Relaxed structures from a DFT study of randomly placed Co atoms on Ru sites in Ru (P63/mmc); 12.0 per 100 lattice sites, begun with parallel moments

They can include metastable forms, forms that only their symmetry keeps from distorting, and reference structures, such as a clean host or a free molecule. Many lattices were held, and may come from another functional. Learned potentials proposed many of the starting structures, and made any amorphous part.

A periodic cell (23 Co and 169 Ru atoms), relaxed in PBEsol with the lattice free:
192
Lattice="5.3204 -9.2177 -8.3983 10.6362 0.0014 8.3939 -5.3282 -9.2285 8.4052" pbc="T T T"
Ru 4.012 -8.45 -5.251
Ru 5.326 -10.735 -5.244
Co 6.674 -8.44 -5.237
Ru 2.654 -12.291 -3.148
Ru 5.337 -12.282 -3.137
Ru 3.984 -9.985 -3.147
Ru 9.34 -9.988 -3.126
Ru 6.689 -9.922 -3.13
Ru 2.681 -7.685 -3.147
Ru 5.392 -7.708 -3.148
Co 7.974 -7.698 -3.138
Ru 3.999 -5.383 -3.145
Ru 9.294 -8.472 -1.055
Co 11.954 -8.492 -1.06
Ru 7.995 -6.197 -1.075
Ru 2.647 -15.355 -1.04
Ru 3.999 -13.051 -1.034
Ru 6.67 -13.053 -1.018
Ru 1.294 -13.027 -1.022
Ru 7.992 -10.768 -1.019
Co 10.64 -10.764 -1.046
Ru 2.658 -10.747 -1.038
Ru 5.318 -10.73 -1.041
Ru 1.334 -8.471 -1.047
Ru 4.02 -8.466 -1.04
Co 6.663 -8.443 -1.031
Ru 5.341 -6.18 -1.044
Ru 2.657 -6.15 -1.038
Ru 3.993 -3.852 -1.035
Co 1.325 -3.845 -1.043
Co -0.019 -12.291 1.046
Ru 9.328 -10.053 1.038
Ru 11.901 -10.011 1.016
Ru 14.604 -9.988 1.035
Ru 0.002 -7.683 1.044
Ru 7.956 -7.715 1.035
Ru 10.642 -7.704 1.019
Ru 13.265 -7.696 1.012
Ru 1.331 -5.377 1.044
Ru 9.299 -5.388 1.027
Ru 0.01 -3.081 1.04
Ru -0.001 -16.919 1.055
Ru 2.636 -16.903 1.083
Ru 1.326 -14.578 1.069
Ru 3.988 -14.599 1.077
Ru 6.666 -14.591 1.083
Ru 2.675 -12.274 1.069
Ru 5.316 -12.281 1.075
Co 7.986 -12.289 1.067
Co 10.62 -12.266 1.052
Ru 1.327 -10.029 1.053
Co 4.006 -9.971 1.054
Ru 6.621 -9.989 1.059
Ru 2.688 -7.732 1.066
Ru 5.308 -7.711 1.066
Ru 4.012 -5.392 1.069
Ru 6.633 -5.387 1.062
Ru 2.653 -3.087 1.058
Ru 5.35 -3.07 1.071
Ru 1.325 -0.745 1.059
Ru -1.306 -13.072 3.143
Ru 9.307 -13.042 3.128
Ru 11.928 -13.033 3.133
Ru 0.002 -10.794 3.139
Ru 7.992 -10.768 3.126
Co 10.618 -10.775 3.132
Ru 13.258 -10.755 3.138
Ru -1.331 -8.46 3.14
Ru 1.345 -8.463 3.146
Ru 9.294 -8.464 3.126
Ru 11.961 -8.477 3.142
Ru 10.622 -6.154 3.128
Ru 13.287 -6.159 3.137
Ru 7.947 -6.146 3.143
Ru -1.328 -3.824 3.147
Ru 9.286 -3.836 3.142
Ru 3.951 -17.678 3.189
Ru 0.01 -15.396 3.16
Ru 2.675 -15.393 3.19
Ru 5.296 -15.37 3.19
Ru 7.994 -15.382 3.171
Ru 4.009 -13.099 3.189
Ru 1.325 -13.042 3.151
Ru 6.634 -13.027 3.155
Ru 2.72 -10.701 3.156
Ru 5.272 -10.745 3.168
Co 4.002 -8.477 3.156
Ru 6.605 -8.443 3.152
Ru 2.7 -6.165 3.159
Co 5.313 -6.16 3.152
Ru 0.013 -6.148 3.155
Ru 1.35 -3.86 3.162
Co 6.639 -3.856 3.154
Ru 4.026 -3.84 3.163
Ru 2.66 -1.532 3.175
Ru 5.355 -1.52 3.178
Ru 6.646 -14.592 5.24
Co 9.284 -14.591 5.237
Ru 2.704 -12.296 5.246
Co 5.314 -12.316 5.238
Ru 7.965 -12.311 5.228
Ru 10.6 -12.269 5.243
Co 4.005 -9.97 5.243
Ru 6.613 -10.029 5.236
Ru 9.325 -10.002 5.231
Ru -2.678 -7.682 5.248
Ru -0.005 -7.689 5.25
Ru 2.684 -7.717 5.244
Ru 5.277 -7.662 5.231
Ru 7.965 -7.697 5.234
Ru 10.632 -7.689 5.242
Ru 6.599 -5.396 5.229
Ru 9.289 -5.362 5.241
Ru 7.938 -3.071 5.243
Ru 10.644 -3.068 5.248
Ru 5.342 -16.932 5.275
Co 7.922 -16.902 5.257
Ru 1.372 -14.609 5.253
Co 4.003 -14.639 5.257
Ru 11.938 -14.583 5.253
Ru -2.675 -12.324 5.263
Ru 0.014 -12.312 5.26
Ru -1.319 -9.996 5.26
Ru 1.356 -10.003 5.255
Ru 11.917 -10.026 5.251
Ru -1.338 -5.375 5.258
Ru 1.344 -5.387 5.266
Ru 4.034 -5.368 5.266
Ru 11.961 -5.362 5.254
Ru 2.665 -3.077 5.273
Ru 5.341 -3.022 5.258
Co 6.63 -0.72 5.252
Ru 9.255 -17.666 7.33
Ru 5.304 -15.391 7.322
Ru 7.977 -15.389 7.31
Ru 10.609 -15.36 7.335
Ru 4.006 -13.108 7.311
Ru 6.621 -13.051 7.322
Ru 9.319 -13.079 7.338
Ru 5.299 -10.779 7.312
Ru 7.993 -10.752 7.329
Co 10.627 -10.774 7.341
Ru 2.682 -10.744 7.346
Ru 9.311 -8.461 7.339
Ru 3.985 -8.446 7.342
Ru 6.619 -8.441 7.325
Co 5.318 -6.152 7.346
Ru 7.939 -6.144 7.334
Ru 10.629 -6.132 7.338
Ru 6.604 -3.841 7.347
Ru 9.298 -3.823 7.34
Ru 7.894 -1.515 7.325
Ru 10.625 -1.548 7.34
Ru 1.324 -13.085 7.359
Ru -2.685 -10.774 7.361
Ru -0.001 -10.769 7.362
Ru -4.015 -8.453 7.354
Ru -1.341 -8.461 7.371
Ru 1.346 -8.442 7.361
Ru 2.69 -6.154 7.363
Ru 0.01 -6.148 7.373
Ru 4.005 -3.784 7.383
Ru 6.634 -14.612 9.421
Ru 9.298 -14.6 9.444
Ru 5.308 -12.293 9.435
Ru 7.988 -12.301 9.422
Ru 3.981 -9.978 9.445
Ru 6.634 -9.992 9.43
Ru 9.345 -10.019 9.425
Ru 5.266 -7.651 9.435
Ru 7.959 -7.683 9.433
Ru 3.991 -5.356 9.439
Ru 6.608 -5.377 9.434
Ru 9.299 -5.373 9.437
Ru 7.938 -3.069 9.434
Ru 2.642 -12.311 9.451
Ru -1.334 -9.999 9.479
Ru 1.335 -9.967 9.455
Ru 0.022 -7.679 9.482
Co 2.655 -7.66 9.456
Ru 6.627 -13.071 11.532
Ru 5.303 -10.762 11.549
Ru 7.973 -10.755 11.541
Ru 6.62 -8.451 11.538
Ru 7.96 -6.132 11.538
Ru 2.613 -10.774 11.565
Ru 1.353 -8.451 11.58
Ru 3.927 -8.434 11.551
Ru 5.289 -6.128 11.557
Ru 6.612 -9.979 13.641
Ru 5.261 -7.667 13.641
Ru 3.929 -9.978 13.654

A periodic cell (23 Co and 169 Ru atoms, net moment 0.2 μB), relaxed in PBEsol with the lattice free:
192
Lattice="-7.9774 9.2172 -4.2039 -2.6572 4.6042 12.5985 10.6439 9.2227 -0.0021" pbc="T T T"
Ru -6.64 8.478 -3.151
Ru -5.333 10.748 -3.156
Co -2.658 10.757 -3.135
Ru -3.981 13.033 -3.14
Ru -1.346 13.067 -3.129
Ru -0.027 15.365 -3.138
Ru 2.67 15.378 -3.148
Ru 1.332 17.693 -3.143
Ru 1.322 5.387 -1.052
Ru 4.022 10.011 -1.052
Ru 0.001 16.896 -1.053
Ru -1.332 5.343 -1.046
Ru -4.004 5.398 -1.021
Ru -5.34 7.673 -1.011
Ru -2.645 7.689 -1.03
Ru -0.028 7.685 -1.035
Ru 2.658 7.68 -1.043
Ru -6.624 9.979 -1.022
Ru -3.971 10.036 -1.025
Ru -1.37 9.985 -1.021
Ru 1.325 9.99 -1.047
Ru 6.645 10.024 -1.041
Ru -5.323 12.264 -1.034
Ru -2.629 12.267 -1.019
Ru -0.024 12.327 -1.034
Ru 2.663 12.298 -1.048
Ru 5.328 12.255 -1.049
Ru 8.007 12.293 -1.042
Co -1.325 14.589 -1.049
Ru 1.323 14.608 -1.044
Ru 4.008 14.618 -1.029
Ru 2.697 16.924 -1.036
Ru 3.977 8.47 1.049
Ru 2.67 10.764 1.043
Co 5.331 10.762 1.048
Co 7.963 10.779 1.043
Co -1.337 13.069 1.041
Ru 1.32 13.062 1.045
Ru 4.005 13.06 1.044
Ru -2.637 15.331 1.032
Ru -0.015 15.337 1.029
Ru -1.296 17.694 1.036
Ru 1.363 17.665 1.048
Ru 0.01 1.532 1.063
Ru -1.336 3.846 1.068
Ru 1.324 3.847 1.06
Ru -0.054 6.148 1.075
Ru 2.669 6.143 1.064
Ru 5.325 6.143 1.058
Ru -2.659 6.162 1.068
Ru 1.282 8.449 1.06
Co -6.635 8.475 1.064
Ru -4.006 8.475 1.058
Co -1.354 8.453 1.055
Ru 6.651 8.506 1.055
Ru -7.923 10.706 1.069
Co -2.668 10.732 1.056
Co -5.352 10.761 1.066
Ru -0.05 10.755 1.055
Ru -6.609 13.042 1.063
Ru -3.982 12.98 1.058
Ru 6.651 13.059 1.05
Ru 2.708 15.424 1.071
Co 5.329 15.385 1.052
Ru -3.992 5.406 3.13
Ru -5.355 7.695 3.125
Ru 2.65 7.672 3.15
Ru 5.326 7.673 3.146
Ru -1.355 9.94 3.134
Co -6.624 9.971 3.131
Ru -4.024 10.003 3.119
Ru 1.331 9.98 3.145
Ru 4.014 9.986 3.145
Ru 6.691 10.044 3.137
Ru -7.945 12.271 3.129
Co -5.323 12.252 3.135
Ru -2.648 12.26 3.117
Ru -0.019 12.309 3.132
Ru 2.67 12.291 3.144
Ru 5.317 12.293 3.133
Ru 8 12.276 3.137
Ru -3.992 14.56 3.132
Ru -1.324 14.566 3.132
Ru 1.348 14.612 3.137
Ru 4.028 14.626 3.123
Ru -2.653 16.892 3.128
Ru 0.025 16.89 3.136
Co 2.702 16.929 3.133
Ru 1.358 19.191 3.125
Ru 0.003 3.083 3.175
Co -1.317 5.38 3.156
Ru 1.302 5.383 3.168
Ru 4.006 5.362 3.164
Ru -2.657 7.716 3.155
Ru -0.064 7.653 3.17
Ru 9.283 10.007 3.16
Ru -1.329 3.862 5.223
Co -0.005 6.113 5.247
Ru -2.605 6.181 5.221
Co -3.996 8.446 5.208
Ru 1.29 8.418 5.241
Ru 3.981 8.435 5.246
Ru -7.957 10.738 5.223
Ru -5.322 10.741 5.201
Ru -2.661 10.696 5.22
Ru -0.013 10.729 5.239
Ru 2.674 10.758 5.249
Ru 5.348 10.759 5.235
Co 8.01 10.775 5.242
Ru -6.618 13.039 5.214
Ru -4 13.03 5.221
Ru -1.335 13.04 5.243
Ru 1.345 13.039 5.241
Ru -9.31 13.097 5.243
Ru 3.993 13.066 5.247
Ru 6.685 13.065 5.239
Ru -5.328 15.367 5.241
Ru -2.66 15.354 5.239
Ru 0.004 15.356 5.243
Ru 2.681 15.387 5.227
Ru 5.358 15.381 5.231
Ru -4.005 17.663 5.24
Ru -1.334 17.671 5.244
Ru 1.379 17.659 5.219
Ru 4.008 17.686 5.203
Ru 0.02 19.974 5.234
Ru 2.651 6.128 5.254
Co -1.334 8.438 5.25
Ru -1.301 5.379 7.324
Ru 1.326 5.368 7.339
Ru -5.281 7.691 7.33
Ru -2.675 7.703 7.316
Ru 0.01 7.66 7.345
Ru 2.639 7.681 7.348
Ru -3.995 9.938 7.323
Ru -6.643 9.992 7.338
Ru -1.329 9.96 7.328
Ru 1.342 9.97 7.34
Ru 3.992 9.997 7.346
Ru 6.695 10.005 7.328
Ru -7.977 12.306 7.33
Ru -5.313 12.273 7.346
Ru -2.654 12.278 7.332
Ru 0.027 12.283 7.344
Co 2.679 12.292 7.34
Ru 5.318 12.296 7.339
Ru 8.015 12.267 7.323
Ru 1.367 14.587 7.347
Ru 3.979 14.59 7.34
Ru 6.674 14.606 7.327
Ru -5.327 16.885 7.348
Ru -2.662 16.891 7.35
Ru 0.026 16.897 7.347
Ru 2.683 16.884 7.348
Ru 1.347 19.203 7.341
Ru -6.641 14.588 7.361
Ru -4.011 14.596 7.355
Ru -1.325 14.582 7.351
Ru -1.322 19.227 7.351
Ru 0.025 21.528 7.352
Ru -2.659 6.155 9.44
Co -3.97 8.443 9.442
Ru -1.326 8.439 9.435
Co 1.314 8.437 9.448
Ru -2.679 10.74 9.436
Ru 0.012 10.74 9.444
Ru 2.653 10.758 9.436
Ru 5.322 10.766 9.435
Ru 1.356 13.067 9.442
Ru 3.97 13.078 9.441
Ru 6.669 13.068 9.438
Ru 0.013 15.361 9.448
Co 2.675 15.362 9.445
Ru 5.323 15.384 9.439
Ru -0.005 6.147 9.46
Ru -5.31 10.72 9.453
Ru -7.969 10.766 9.456
Ru -1.332 13.032 9.45
Ru -6.637 13.062 9.472
Ru -3.995 13.074 9.462
Ru -2.676 15.363 9.462
Ru -1.325 17.671 9.453
Ru 1.367 17.653 9.455
Ru 4.013 17.662 9.454
Co -1.333 5.375 11.542
Ru -2.667 7.671 11.545
Ru 1.333 9.954 11.54
Ru 3.993 9.985 11.55
Ru 2.662 12.295 11.549
Ru 5.324 12.298 11.549
Ru 0.005 7.673 11.55
Ru 6.651 14.611 11.558

A periodic cell (23 Co and 169 Ru atoms), relaxed in PBEsol with the lattice free:
192
Lattice="1.3251 -2.3034 12.6022 -11.9799 -6.9188 0.0042 6.6463 -11.5128 -4.2021" pbc="T T T"
Ru -1.34 -14.558 -3.156
Co -0.005 -12.274 -3.152
Ru -5.378 -16.863 -3.122
Ru -2.672 -16.874 -3.145
Ru -4.016 -14.589 -3.141
Ru 1.314 -14.563 -3.148
Ru 2.634 -12.26 -3.146
Ru 5.286 -12.257 -3.128
Ru 3.959 -10.005 -3.132
Ru -4.049 -17.64 -1.052
Co -5.338 -15.359 -1.052
Ru -6.654 -13.068 -1.054
Ru -1.319 -13.033 -1.056
Ru 1.32 -13.028 -1.064
Ru -7.98 -10.794 -1.062
Ru -0.004 -10.757 -1.087
Co 2.639 -10.749 -1.051
Ru -6.646 -8.452 -1.054
Ru -1.31 -8.455 -1.064
Ru 1.316 -8.453 -1.071
Ru 3.998 -8.483 -1.06
Ru -0.005 -6.163 -1.055
Ru 2.688 -6.161 -1.064
Ru -2.661 -6.144 -1.056
Ru 1.329 -3.844 -1.061
Ru -2.685 -15.35 -1.046
Ru -0.006 -15.336 -1.047
Ru -4.02 -13.063 -1.045
Ru 3.992 -12.977 -1.021
Ru -5.299 -10.76 -1.037
Co 5.313 -10.753 -1.047
Ru -2.658 -10.741 -1.048
Ru -3.984 -8.472 -1.042
Ru -5.372 -16.905 1.026
Ru -6.636 -14.59 1.032
Ru -4.031 -14.598 1.044
Ru -7.976 -12.309 1.049
Co -5.326 -12.296 1.036
Ru -2.698 -12.268 1.049
Ru 2.647 -12.28 1.047
Ru -1.342 -9.98 1.047
Ru 1.329 -9.974 1.041
Ru 3.997 -10.033 1.003
Ru -7.991 -7.693 1.046
Ru 2.638 -7.709 1.048
Ru 1.337 -5.376 1.048
Ru -0.009 -3.07 1.045
Ru -2.689 -16.896 1.055
Ru -1.346 -14.57 1.06
Ru 1.347 -14.563 1.071
Ru 0.015 -12.285 1.053
Co 5.311 -12.273 1.058
Ru -9.308 -9.992 1.052
Ru -6.633 -10.009 1.053
Co -3.99 -9.983 1.052
Ru -10.669 -7.69 1.059
Ru -5.306 -7.695 1.056
Ru -2.661 -7.678 1.059
Ru 0.016 -7.694 1.06
Ru -6.652 -5.378 1.055
Ru -3.975 -5.356 1.061
Ru -1.357 -5.386 1.061
Ru -2.662 -3.033 1.063
Ru -5.348 -15.375 3.145
Ru -6.642 -13.057 3.134
Ru -4.001 -13.05 3.142
Ru 6.577 -13.104 3.121
Ru -1.313 -13.034 3.15
Ru 3.971 -13.047 3.149
Ru -5.296 -10.757 3.127
Ru 2.643 -10.761 3.147
Ru 5.31 -10.768 3.131
Ru -2.676 -10.743 3.14
Co 1.324 -8.463 3.147
Ru 3.965 -8.467 3.136
Ru -4.01 -17.665 3.157
Ru -1.353 -17.631 3.168
Ru -2.667 -15.379 3.166
Ru 0.035 -15.315 3.172
Ru 2.652 -15.323 3.17
Co 1.321 -13.058 3.164
Ru -8.003 -10.778 3.152
Ru 0.017 -10.742 3.156
Ru -9.327 -8.442 3.164
Ru -6.659 -8.447 3.153
Ru -3.951 -8.439 3.154
Ru -1.332 -8.433 3.177
Ru -0.017 -6.159 3.152
Ru 2.639 -6.17 3.152
Ru -7.989 -6.144 3.154
Ru -5.295 -6.132 3.165
Co -2.665 -6.147 3.155
Ru -3.972 -3.824 3.169
Ru -1.324 -3.847 3.172
Ru 1.301 -3.814 3.159
Ru -0.051 -1.543 3.178
Ru -4.03 -19.211 5.237
Ru -6.671 -9.991 5.247
Ru -5.298 -7.683 5.247
Ru 0.002 -7.697 5.249
Ru 2.614 -7.697 5.247
Ru -5.337 -16.899 5.259
Co -2.692 -16.901 5.253
Ru -0.005 -16.86 5.262
Ru -6.672 -14.577 5.254
Ru -3.989 -14.612 5.255
Ru -1.321 -14.58 5.261
Co 1.331 -14.562 5.266
Ru 4.008 -14.629 5.256
Ru -7.975 -12.318 5.251
Ru -5.336 -12.302 5.25
Ru -2.652 -12.301 5.259
Ru -0.009 -12.319 5.259
Ru 2.617 -12.311 5.254
Ru 5.3 -12.285 5.251
Ru -9.347 -9.993 5.261
Ru -3.979 -9.976 5.252
Ru -1.329 -9.993 5.261
Ru 1.339 -9.984 5.264
Ru 3.97 -10.009 5.261
Ru -10.698 -7.709 5.259
Ru -7.987 -7.674 5.259
Co -2.659 -7.642 5.254
Ru -6.657 -5.364 5.262
Ru -3.959 -5.379 5.255
Ru -1.344 -5.372 5.258
Ru 1.311 -5.356 5.26
Ru -2.606 -3.057 5.27
Co -0.029 -3.098 5.251
Ru -4.014 -17.644 7.35
Ru -1.367 -17.636 7.344
Ru -2.661 -15.365 7.347
Ru -7.996 -10.786 7.349
Ru -2.639 -10.776 7.345
Co 2.649 -10.748 7.34
Ru -6.658 -8.448 7.345
Ru -3.961 -8.443 7.338
Ru -1.345 -8.442 7.347
Ru 2.669 -6.153 7.348
Co -1.325 -3.865 7.345
Ru 1.274 -3.825 7.34
Ru -5.363 -15.337 7.364
Ru 0.036 -15.293 7.365
Ru 2.638 -15.323 7.357
Co -6.651 -13.09 7.357
Ru -3.996 -13.058 7.35
Ru 1.289 -13.062 7.373
Ru 6.614 -13.065 7.357
Co -1.339 -13.047 7.352
Ru 3.958 -13.045 7.351
Ru -5.334 -10.764 7.357
Ru 0.033 -10.79 7.378
Ru 5.289 -10.753 7.358
Ru -9.315 -8.463 7.353
Ru 1.322 -8.496 7.364
Ru 3.999 -8.435 7.36
Ru -5.318 -6.141 7.358
Ru -2.644 -6.119 7.354
Ru -0.016 -6.136 7.353
Ru -1.315 -14.545 9.435
Ru -7.977 -12.342 9.44
Ru -5.339 -12.322 9.444
Ru -2.636 -12.297 9.443
Ru 2.612 -12.256 9.441
Ru -9.332 -10.007 9.448
Ru -1.3 -10.009 9.447
Ru 3.94 -9.99 9.434
Ru 0.006 -7.686 9.445
Ru 2.656 -7.705 9.448
Co -1.325 -5.357 9.45
Ru 1.298 -5.376 9.442
Ru -5.351 -16.887 9.468
Co -6.662 -14.586 9.452
Ru -4.008 -14.587 9.451
Co -0.023 -12.301 9.453
Ru -6.678 -9.98 9.454
Ru -3.979 -9.98 9.451
Co 1.323 -9.985 9.454
Ru -7.998 -7.654 9.457
Ru -5.32 -7.689 9.45
Ru -2.655 -7.655 9.451
Ru -3.993 -5.353 9.458
Ru -0.073 -3.11 9.453
Ru -8.013 -10.763 11.548
Ru -5.331 -6.134 11.549
Ru -2.641 -6.098 11.545
Ru -0.036 -6.119 11.548
Ru -9.336 -8.444 11.56
Ru -6.664 -8.446 11.553
Ru -3.983 -8.434 11.564
Co -1.349 -3.832 11.571
Ru 1.284 -3.832 11.551
